Within DFT-HSE06, a neutral O vacancy (next to 2 Ti) in Ca2Ti2MnO8 [C2/m] (26-atom cell) (remark: doubtful) is found to have a calculated maximum gap around the Fermi energy of 1.382 eV.
Within DFT-PBE, L10 PdAu [P4/mmm] is found to have an average volume per atom of 16.5 Å³ per atom.